Relaxed structures from a DFT study of Cd on Al's site at the Al core of the 90° Shockley partial in AlSb (F-43m)

They can include metastable forms and reference structures, such as a clean host or a free molecule. Learned potentials proposed many of the starting structures, and made any amorphous part.

The defect in the dipole's cell (Al287CdSb288, charge +3), relaxed in r2SCAN:
576
Lattice="21.3824 -21.4636 0.0156 23.9224 21.4636 -0.0279 0 0 17.4789" pbc="T T T"
Sb 17.077 -14.755 0.009
Al 19.601 -13.854 0.01
Sb 11.963 -11.197 0.024
Sb 19.566 -11.174 0.009
Al 22.089 -10.276 0.006
Sb 22.128 -7.598 0.006
Sb 29.622 -7.58 0.002
Al 24.649 -6.691 0.002
Al 32.139 -6.731 0.024
Al 9.451 -6.63 0.019
Sb 32.2 -4.058 0.022
Sb 24.776 -4.012 0
Sb 9.468 -3.9 0.025
Al 4.231 -3.117 0.011
Al 27.302 -3.1 -0.006
Sb 3.956 -0.429 0.015
Al 15.057 0.467 0.017
Sb 22.994 3.125 -0.008
Sb 38.597 3.082 0.009
Sb 8.241 3.333 0.008
Al 18.015 4.003 0.003
Al 25.542 4.046 -0.006
Al 41.121 4.032 -0.014
Sb 33.323 6.641 0.034
Sb 18.151 6.675 0.008
Sb 25.68 6.722 -0.001
Sb 10.689 6.885 -0.006
Al 13.223 7.649 -0.004
Al 20.665 7.585 0.002
Al 28.223 7.61 0.005
Al 35.871 7.556 0.001
Sb 13.221 10.29 0
Sb 20.718 10.26 0.006
Sb 28.284 10.299 0
Al 15.731 11.141 0.034
Al 23.227 11.179 -0.004
Al 30.823 11.194 0.015
Sb 23.209 13.861 -0.009
Sb 30.837 13.901 -0.001
Al 18.201 14.679 -0.009
Al 25.723 14.763 -0.012
Sb 25.633 17.448 -0.024
Al 20.569 18.313 -0.022
Al 8.425 0.73 0.092
Al 33.297 3.939 0.088
Sb 15.706 13.796 0.078
Al 34.726 -3.27 0.215
Sb 35.26 -0.662 0.737
Sb 37.91 -0.664 1.926
Sb 31.333 -0.492 2.126
Al 26.439 0.474 2.1
Al 42.843 0.476 2.126
Al 11.923 0.715 2.149
Sb 24.004 21.007 2.119
Sb 18.508 -18.327 2.183
Al 21.017 -17.418 2.184
Sb 20.881 -14.747 2.187
Sb 28.346 -14.637 2.192
Al 15.758 -13.906 2.195
Al 23.387 -13.845 2.187
Sb 15.755 -11.204 2.191
Sb 23.346 -11.172 2.186
Sb 30.82 -11.098 2.188
Al 10.695 -10.269 2.211
Al 18.292 -10.292 2.195
Al 25.85 -10.26 2.186
Al 33.352 -10.321 2.194
Sb 33.346 -7.681 2.192
Sb 10.722 -7.553 2.207
Sb 18.335 -7.6 2.197
Sb 25.881 -7.59 2.185
Al 13.293 -6.721 2.175
Al 20.876 -6.705 2.19
Al 28.39 -6.695 2.183
Sb 5.557 -3.982 2.2
Sb 13.403 -4.038 2.155
Sb 21.002 -4.023 2.191
Sb 28.489 -4.023 2.179
Al 38.275 -3.304 2.188
Al 31.004 -3.165 2.2
Al 8.099 -3.063 2.216
Al 15.986 -3.132 2.182
Al 23.546 -3.11 2.178
Sb 16.347 -0.465 2.17
Sb 23.868 -0.441 2.153
Al 18.903 0.442 2.17
Al 5.162 0.502 2.231
Sb 4.599 3.137 2.189
Sb 19.24 3.104 2.179
Sb 26.812 3.134 2.165
Sb 11.817 3.327 2.193
Al 37.187 3.882 2.192
Al 21.768 4.024 2.176
Al 29.398 3.998 2.176
Al 14.371 4.102 2.188
Al 7.005 4.189 2.216
Sb 37.136 6.599 2.178
Sb 21.907 6.697 2.183
Sb 29.494 6.686 2.181
Sb 14.425 6.754 2.189
Al 32.053 7.548 2.227
Al 16.946 7.593 2.193
Al 24.427 7.615 2.182
Al 9.446 7.732 2.172
Sb 16.97 10.251 2.209
Sb 24.487 10.295 2.181
Sb 32.09 10.258 2.198
Al 19.472 11.153 2.188
Al 27.012 11.196 2.181
Sb 19.444 13.824 2.187
Sb 27.008 13.883 2.174
Al 21.938 14.74 2.175
Al 29.537 14.787 2.18
Sb 21.831 17.416 2.16
Al 24.322 18.33 2.153
Al 35.844 -6.842 2.304
Sb 34.534 3.035 2.322
Sb 35.807 -4.194 2.43
Sb 7.848 -0.356 2.41
Al 33.786 0.458 2.655
Al 38.935 0.453 4.224
Al 12.134 -3.131 4.329
Sb 3.822 -0.462 4.331
Sb 12.762 -0.507 4.286
Sb 41.534 -0.461 4.254
Sb 27.558 -0.44 4.328
Al 1.282 0.469 4.324
Al 30.075 0.466 4.254
Al 41.121 4.021 4.335
Sb 10.697 6.889 4.344
Sb 25.594 17.423 4.339
Al 20.571 18.334 4.337
Sb 22.254 -18.335 4.375
Al 24.737 -17.412 4.393
Sb 17.076 -14.766 4.373
Sb 24.622 -14.746 4.379
Al 19.602 -13.864 4.373
Al 27.101 -13.811 4.396
Sb 11.963 -11.212 4.388
Sb 19.57 -11.184 4.373
Sb 27.068 -11.156 4.38
Al 14.5 -10.29 4.384
Al 22.092 -10.282 4.372
Al 29.566 -10.271 4.377
Sb 14.536 -7.589 4.387
Sb 22.129 -7.604 4.37
Sb 29.571 -7.628 4.374
Al 32.098 -6.871 4.376
Al 17.084 -6.688 4.388
Al 24.648 -6.693 4.369
Al 9.453 -6.601 4.393
Sb 32.095 -4.24 4.362
Sb 39.506 -4.099 4.399
Sb 17.19 -3.994 4.41
Sb 24.767 -4.018 4.362
Sb 9.473 -3.86 4.403
Al 4.179 -3.137 4.367
Al 19.766 -3.118 4.381
Al 27.288 -3.111 4.359
Sb 20.059 -0.448 4.403
Al 15.269 0.463 4.413
Al 22.641 0.459 4.36
Sb 15.538 3.127 4.356
Sb 23.004 3.122 4.356
Sb 30.649 3.095 4.389
Sb 38.576 3.108 4.355
Sb 8.204 3.314 4.39
Al 18.053 4.021 4.37
Al 25.551 4.033 4.351
Al 10.656 4.265 4.414
Sb 33.316 6.628 4.439
Sb 18.159 6.689 4.378
Sb 25.685 6.713 4.359
Al 35.869 7.539 4.371
Al 20.671 7.588 4.368
Al 28.226 7.605 4.361
Al 13.22 7.667 4.374
Sb 13.217 10.31 4.374
Sb 20.715 10.258 4.368
Sb 28.286 10.296 4.362
Al 15.739 11.122 4.402
Al 23.221 11.172 4.366
Al 30.824 11.197 4.374
Sb 15.726 13.767 4.444
Sb 23.195 13.849 4.359
Sb 30.84 13.906 4.363
Al 18.202 14.696 4.381
Al 25.705 14.745 4.354
Al 33.282 3.924 4.508
Al 34.518 -3.293 4.606
Al 8.849 0.755 4.742
Sb 34.006 -0.675 5.144
Al 11.143 0.716 5.953
Sb 31.343 -0.659 6.305
Al 30.959 -3.288 6.536
Sb 37.926 -0.51 6.463
Al 26.404 0.488 6.532
Al 42.803 0.457 6.452
Sb 26.786 3.145 6.549
Sb 11.905 3.228 6.489
Al 21.779 4.017 6.545
Al 29.358 4.026 6.548
Al 14.4 4.086 6.547
Sb 14.436 6.741 6.543
Al 24.429 7.598 6.546
Al 9.449 7.705 6.539
Sb 24.476 10.276 6.548
Al 26.999 11.164 6.547
Sb 26.971 13.845 6.539
Al 21.938 14.746 6.542
Al 29.493 14.733 6.54
Sb 21.825 17.424 6.526
Al 24.316 18.334 6.523
Sb 23.991 21.012 6.485
Sb 18.472 -18.342 6.555
Al 20.986 -17.433 6.563
Sb 20.863 -14.761 6.563
Sb 28.349 -14.68 6.584
Al 15.805 -13.869 6.566
Al 23.369 -13.855 6.567
Sb 15.782 -11.183 6.564
Sb 23.332 -11.182 6.562
Sb 30.821 -11.116 6.56
Al 10.695 -10.279 6.571
Al 18.314 -10.283 6.56
Al 25.833 -10.268 6.566
Al 33.345 -10.304 6.575
Sb 33.343 -7.658 6.583
Sb 10.713 -7.564 6.571
Sb 18.355 -7.6 6.56
Sb 25.861 -7.603 6.56
Al 35.853 -6.837 6.638
Al 13.263 -6.658 6.571
Al 20.891 -6.703 6.557
Al 28.369 -6.725 6.559
Sb 5.47 -4.05 6.551
Sb 28.44 -4.066 6.553
Sb 21.019 -4.025 6.556
Sb 13.324 -3.946 6.585
Al 38.242 -3.19 6.562
Al 7.974 -3.095 6.556
Al 15.927 -3.063 6.602
Al 23.558 -3.11 6.552
Sb 7.357 -0.468 6.583
Sb 23.861 -0.441 6.551
Al 4.883 0.463 6.577
Al 18.811 0.451 6.612
Sb 4.58 3.134 6.562
Sb 19.253 3.105 6.556
Al 37.285 4.003 6.577
Al 7.022 4.13 6.595
Sb 21.908 6.693 6.551
Sb 29.477 6.705 6.556
Sb 37.196 6.685 6.554
Al 16.947 7.599 6.566
Al 32.033 7.575 6.595
Sb 16.972 10.256 6.586
Sb 32.081 10.272 6.565
Al 19.478 11.142 6.555
Sb 19.454 13.806 6.552
Sb 35.823 -4.187 6.715
Sb 34.742 3.082 6.696
Sb 16.201 -0.384 6.753
Al 35.489 0.502 7.016
Sb 11.07 -0.468 8.352
Al 11.796 -3.066 8.647
Sb 27.737 -0.437 8.649
Al 39.179 0.441 8.599
Al 30.338 0.463 8.606
Sb 19.57 -11.183 8.747
Al 14.499 -10.292 8.747
Al 22.09 -10.278 8.747
Al 29.589 -10.228 8.739
Sb 14.544 -7.593 8.733
Sb 22.133 -7.6 8.744
Sb 29.62 -7.571 8.744
Al 9.372 -6.717 8.75
Al 17.095 -6.706 8.744
Al 24.65 -6.685 8.744
Sb 39.499 -4.125 8.722
Sb 9.287 -4.032 8.737
Sb 17.213 -4.022 8.744
Sb 24.781 -4.007 8.737
Al 4.173 -3.14 8.743
Al 19.779 -3.13 8.743
Al 27.305 -3.095 8.734
Sb 41.695 -0.469 8.683
Al 8.602 0.437 8.729
Al 22.634 0.462 8.732
Sb 8.302 3.125 8.702
Sb 22.994 3.123 8.741
Sb 30.682 3.117 8.706
Sb 15.626 3.265 8.745
Al 25.539 4.037 8.738
Al 41.12 4.022 8.731
Al 18.122 4.089 8.742
Al 10.719 4.172 8.658
Sb 18.196 6.741 8.749
Sb 25.671 6.71 8.739
Sb 10.7 6.813 8.694
Al 13.214 7.643 8.72
Al 20.7 7.619 8.739
Al 28.212 7.589 8.744
Al 35.87 7.552 8.739
Sb 13.217 10.285 8.728
Sb 20.728 10.284 8.745
Sb 28.259 10.27 8.739
Al 23.232 11.184 8.734
Sb 30.772 13.836 8.732
Sb 23.195 13.859 8.73
Al 18.202 14.679 8.73
Al 25.704 14.747 8.725
Sb 25.588 17.425 8.714
Al 20.573 18.313 8.719
Sb 22.249 -18.34 8.752
Al 24.734 -17.418 8.756
Sb 17.078 -14.766 8.754
Sb 24.63 -14.745 8.752
Al 19.601 -13.862 8.752
Al 27.111 -13.798 8.759
Sb 11.962 -11.203 8.76
Sb 27.09 -11.135 8.751
Al 32.141 -6.732 8.761
Sb 32.204 -4.058 8.759
Sb 3.788 -0.468 8.804
Sb 20.086 -0.462 8.761
Al 1.237 0.455 8.751
Sb 38.594 3.077 8.751
Al 33.296 3.937 8.825
Sb 33.321 6.639 8.772
Al 15.728 11.139 8.77
Al 30.795 11.148 8.752
Sb 15.706 13.795 8.814
Al 34.73 -3.27 8.953
Al 15.043 0.683 9.012
Sb 35.267 -0.661 9.475
Al 12.656 0.753 10.063
Sb 37.916 -0.666 10.668
Sb 13.303 -3.898 10.795
Al 26.456 0.475 10.84
Sb 11.945 3.25 10.801
Sb 18.498 -18.333 10.935
Al 21.004 -17.421 10.937
Sb 20.876 -14.751 10.935
Sb 28.373 -14.722 10.917
Al 15.756 -13.914 10.936
Al 23.38 -13.845 10.932
Sb 15.757 -11.213 10.93
Sb 23.345 -11.172 10.929
Sb 30.823 -11.123 10.91
Al 10.696 -10.273 10.946
Al 18.295 -10.303 10.931
Al 25.846 -10.252 10.929
Al 33.351 -10.328 10.925
Sb 33.345 -7.686 10.928
Sb 10.714 -7.559 10.928
Sb 18.346 -7.616 10.928
Sb 25.881 -7.583 10.926
Al 20.883 -6.713 10.928
Al 28.391 -6.691 10.926
Al 13.258 -6.623 10.876
Sb 5.485 -4.032 10.932
Sb 21.018 -4.033 10.925
Sb 28.491 -4.019 10.92
Al 38.277 -3.307 10.929
Al 31.007 -3.165 10.939
Al 8.011 -3.137 10.948
Al 15.942 -3.091 10.905
Al 23.556 -3.109 10.918
Sb 31.334 -0.492 10.862
Sb 23.895 -0.443 10.891
Al 42.831 0.47 10.898
Sb 4.623 3.129 10.916
Sb 19.252 3.114 10.938
Sb 26.814 3.136 10.911
Al 37.185 3.88 10.933
Al 21.775 4.025 10.932
Al 29.4 3.998 10.919
Al 7.085 4.077 10.858
Al 14.391 4.211 10.882
Sb 37.133 6.598 10.918
Sb 21.909 6.698 10.927
Sb 29.493 6.684 10.923
Sb 14.454 6.839 10.923
Al 16.973 7.634 10.932
Al 24.426 7.608 10.926
Al 9.457 7.702 10.861
Sb 16.984 10.284 10.95
Sb 24.477 10.286 10.923
Sb 32.088 10.253 10.938
Al 19.484 11.172 10.931
Al 27 11.176 10.922
Sb 19.448 13.837 10.93
Sb 26.978 13.858 10.915
Al 21.941 14.744 10.92
Al 29.502 14.746 10.917
Sb 21.829 17.417 10.909
Al 24.319 18.327 10.907
Sb 23.986 21.002 10.923
Al 35.844 -6.845 11.042
Sb 7.645 -0.459 11.029
Sb 16.377 -0.444 11.014
Al 5.059 0.476 10.966
Al 18.923 0.451 10.977
Al 32.053 7.545 10.968
Sb 34.531 3.035 11.062
Sb 35.807 -4.196 11.169
Al 33.788 0.457 11.391
Sb 12.239 -0.378 12.579
Al 12.053 -3.05 13.008
Sb 41.52 -0.463 13.016
Al 30.083 0.466 12.993
Al 38.925 0.453 12.972
Al 10.771 4.245 12.982
Sb 10.717 6.874 13.032
Sb 22.275 -18.334 13.118
Al 24.76 -17.415 13.107
Sb 17.073 -14.768 13.116
Sb 24.634 -14.749 13.115
Al 19.598 -13.865 13.116
Al 27.12 -13.829 13.093
Sb 11.961 -11.207 13.127
Sb 19.569 -11.187 13.114
Sb 27.077 -11.17 13.106
Al 14.491 -10.27 13.101
Al 22.09 -10.284 13.113
Al 29.576 -10.287 13.103
Sb 14.524 -7.561 13.07
Sb 22.133 -7.608 13.11
Sb 29.575 -7.64 13.109
Al 32.1 -6.875 13.114
Al 17.087 -6.703 13.106
Al 24.648 -6.691 13.109
Al 9.444 -6.64 13.118
Sb 32.094 -4.244 13.101
Sb 39.505 -4.097 13.144
Sb 17.195 -4.019 13.092
Sb 24.773 -4.017 13.103
Sb 9.45 -3.917 13.101
Al 4.197 -3.144 13.125
Al 19.773 -3.13 13.104
Al 27.294 -3.11 13.101
Sb 3.868 -0.465 13.143
Sb 20.14 -0.466 13.142
Sb 27.57 -0.44 13.069
Al 1.31 0.47 13.113
Al 14.969 0.492 13.091
Al 22.696 0.459 13.106
Al 8.973 0.648 13.056
Sb 15.47 3.142 13.072
Sb 23.009 3.125 13.111
Sb 30.652 3.096 13.131
Sb 38.571 3.108 13.099
Sb 8.344 3.235 13.058
Al 18.009 4.009 13.106
Al 25.555 4.036 13.1
Al 41.115 4.02 13.082
Sb 18.149 6.684 13.118
Sb 25.685 6.715 13.105
Al 35.869 7.543 13.112
Al 20.664 7.584 13.108
Al 28.226 7.603 13.105
Al 13.228 7.691 13.106
Sb 13.217 10.33 13.116
Sb 20.715 10.257 13.11
Sb 28.282 10.292 13.104
Al 15.742 11.13 13.144
Al 23.222 11.172 13.109
Al 30.82 11.188 13.114
Sb 23.198 13.85 13.105
Sb 30.828 13.893 13.098
Al 18.204 14.699 13.125
Al 25.709 14.746 13.102
Sb 25.606 17.425 13.093
Al 20.571 18.335 13.086
Al 33.283 3.926 13.249
Sb 33.316 6.631 13.181
Sb 15.727 13.774 13.187
Al 34.517 -3.296 13.345
Sb 34.004 -0.677 13.881
Sb 31.344 -0.662 15.046
Cd 11.547 0.76 15.038
Sb 13.34 -3.948 15.224
Sb 37.912 -0.511 15.205
Al 42.807 0.463 15.203
Sb 11.848 3.455 15.239
Al 7.078 4.135 15.233
Al 9.483 7.686 15.246
Sb 23.999 21.015 15.248
Sb 18.482 -18.337 15.296
Al 20.999 -17.429 15.299
Sb 20.867 -14.757 15.303
Sb 28.378 -14.679 15.28
Al 15.8 -13.859 15.3
Al 23.375 -13.855 15.299
Sb 15.775 -11.171 15.286
Sb 23.335 -11.182 15.3
Sb 30.833 -11.13 15.289
Al 10.699 -10.27 15.315
Al 18.311 -10.283 15.296
Al 25.838 -10.273 15.29
Al 33.349 -10.301 15.321
Sb 33.341 -7.656 15.327
Sb 10.723 -7.553 15.306
Sb 18.352 -7.603 15.289
Sb 25.862 -7.607 15.295
Al 13.274 -6.658 15.265
Al 20.889 -6.709 15.293
Al 28.372 -6.734 15.295
Sb 28.441 -4.073 15.293
Sb 5.551 -4 15.305
Sb 21.02 -4.033 15.286
Al 30.958 -3.291 15.275
Al 38.237 -3.19 15.304
Al 8.103 -3.122 15.306
Al 15.944 -3.117 15.279
Al 23.561 -3.114 15.29
Sb 7.817 -0.412 15.268
Sb 16.218 -0.439 15.277
Sb 23.893 -0.448 15.298
Al 18.833 0.448 15.28
Al 5.132 0.5 15.278
Al 26.426 0.489 15.278
Sb 4.64 3.141 15.271
Sb 19.217 3.104 15.291
Sb 26.796 3.148 15.292
Al 21.757 4.02 15.289
Al 29.365 4.031 15.29
Al 37.282 4.007 15.318
Al 14.381 4.134 15.271
Sb 21.902 6.695 15.293
Sb 29.482 6.711 15.298
Sb 37.194 6.689 15.294
Sb 14.444 6.78 15.287
Al 16.956 7.614 15.307
Al 24.427 7.606 15.29
Al 32.036 7.582 15.338
Sb 16.979 10.267 15.329
Sb 24.486 10.287 15.292
Sb 32.085 10.282 15.307
Al 19.484 11.147 15.297
Al 27.012 11.185 15.291
Sb 19.461 13.81 15.295
Sb 27.004 13.873 15.285
Al 21.944 14.75 15.286
Al 29.535 14.768 15.287
Sb 21.836 17.428 15.272
Al 24.329 18.338 15.273
Al 35.852 -6.836 15.381
Sb 34.74 3.084 15.438
Sb 35.819 -4.187 15.457
Al 35.479 0.502 15.758
Al 39.168 0.445 17.335
Al 30.341 0.462 17.349
Sb 12.4 -0.474 17.366
Sb 41.678 -0.471 17.415
Sb 27.74 -0.441 17.397
Sb 30.685 3.116 17.447
Sb 22.283 -18.334 17.476
Al 24.77 -17.414 17.479
Sb 24.644 -14.744 17.48
Al 27.121 -13.794 17.466
Sb 27.094 -11.134 17.474
Al 14.502 -10.29 17.475
Al 29.598 -10.24 17.472
Sb 14.543 -7.594 17.45
Al 17.095 -6.711 17.475
Sb 39.496 -4.125 17.461
Sb 17.214 -4.027 17.46
Al 12.101 -3.144 17.471
Al 19.78 -3.135 17.469
Sb 20.085 -0.466 17.452
Al 1.335 0.47 17.457
Al 22.635 0.463 17.454
Sb 15.476 3.124 17.468
Al 10.708 4.263 17.451
